## strontium lead hydride (SrPbH$_6$) in R$\bar{3}$
RPA@r2SCAN results
formation energy from the elements: 0.23 eV/atom

## As2S3 in P-1, -1% biaxial strain in the (001) plane
PBE0 results
calculated energy gap: 3.53 eV
measured: unstrained As2S3 (phase not stated): band gap 2.5 eV (single crystal, indirect, optical absorption)

## SrZnGe2O6 in R-3
r2SCAN results
calculated energy gap: 3.54 eV

## ordered CdS$_{0.5}$Se$_{0.5}$ in R3m
rVV10 results
calculated density: 6.079 g/cc
average nearest-neighbour interatomic distance: 2.817 Å
lattice constant a: 3.938 Å
unit cell dimension c: 20.49 Å
average Cd-site bond length (3 nearest neighbors): 2.816 Å

## Ti4AgAl5 in P4/mmm
EAM (force field) results
mean atomic volume: 17.4 Å^3/atom

## La2MoWN6 in R3, on the lattice of Lu2MoWN6
DD-r2SCANH results
strong-absorption edge at α = 10 × 10⁴ cm⁻¹: 2.178 eV
optical reflectivity at a wavelength of 589 nm: 39.69 %
589 nm refractive index: 4.366
absorption index k at 589 nm: 0.405
193 nm refractive index: 1.907
absorption index k at 193 nm: 1.420

## CuAu-ordered In$_{0.5}$Ga$_{0.5}$P in P$\bar{4}$m2, -2.4% biaxial strain parallel to (001)
PBEsol results
mean atomic volume: 22.1 Å^3/atom

## Pb2Al2O5 in Immm
MACE-MPA-0 (machine-learned potential) results
remark: without LO-TO splitting
highest optical phonon frequency at Γ: 998 cm-1

## MgAgAs-type ErNiSb, -1% biaxial strain parallel to (110)
r2SCAN results
magnetization M: 1.00 μB per atom

## In2Ga2AlSb5 in C2
r2SCAN results
CBM effective mass: 0.03 m_0

## carbon bisulfide in P4$_2$/mnm, under an applied pressure of 3 GPa
HSE12+SOC results
calculated energy gap: 3.15 eV

## Y$_3$PdNiCuSi$_3$ in P$\bar{6}$
AM05 results
remark: doubtful: it includes the strain energy of another functional's geometry
formation energy from the elements: -0.77 eV/atom

## intermetallic CrRuFe$_2$ in P4/mmm, uniaxial [110] strain of +2.4%
PBEsol results
remark: doubtful
magnetization M: 0.40 μB per atom

## intermetallic Y$_2$Zn$_2$In in P4/mbm
PET-OMat-S (machine-learned potential) results
formation energy from the elements: -0.46 eV/atom

## lutetium copper oxide (LuCuO$_2$) in R$\bar{3}$m
HSE06 results
lattice constant a: 3.452 Å
unit cell dimension c: 17.19 Å
calculated density: 7.600 g/cc
average nearest-neighbour interatomic distance: 1.933 Å
shortest Cu–neighbor distance in the first coordination shell: 1.829 Å
maximum first-shell Cu–neighbour separation r$_{max}$: 1.829 Å

## Ni3AlSn2 in P4/mmm, at 2.5 GPa
r2SCAN-L results
mean atomic volume: 14.3 Å^3/atom

## Mo$_2$WCo$_3$AlGe$_2$ in Pm
PBEsol results
calculated density: 10.22 g/cc
average nearest-neighbour interatomic distance: 2.412 Å
lattice constant a: 6.133 Å
unit-cell edge length b: 3.609 Å
unit cell dimension c: 6.136 Å
angle between the a and c axes of the conventional cell: 119.8 degrees

## RbKZnTe in F-43m
PBEsol results
Poisson's ratio (Voigt–Reuss–Hill average): 0.284
polycrystalline longitudinal elastic wave velocity v$_l$: 2.610 km/s

## Si$_2$Ge$_3$C in Cm
AM05 results
remark: doubtful: it includes the strain energy of another functional's geometry
formation energy from the elements: 0.23 eV/atom

## Al$_6$PAs$_5$ in R3
PBEsol+D3(BJ) results
remark: doubtful: it includes the strain energy of another functional's geometry
formation energy from the elements: -0.38 eV/atom

## TiCoPtAl in F-43m, -1.2% uniaxial strain along [001]
EAM (force field) results
strain energy: -0.496 meV per atom
σ$_{uniaxial}$ (tensile > 0): 0.868 GPa

## MnGe in Pm-3m
r2SCAN results
mean atomic volume: 16.3 Å^3/atom

## MnPt3Pd in Imm2
MACE-MPA-0 (machine-learned potential) results
remark: not the ground state
formation energy from the elements: -0.23 eV/atom

## CrVO4-type aluminium orthophosphate
HSE06 results
calculated density: 3.485 g/cc
average nearest-neighbour interatomic distance: 1.571 Å
lattice constant a: 5.096 Å
unit-cell edge length b: 7.578 Å
unit cell dimension c: 6.019 Å
average P-site bond length (4 nearest neighbors): 1.532 Å
measured: AlPO4 (trigonal, P3121): density 2.566 g/cm³ (293 K)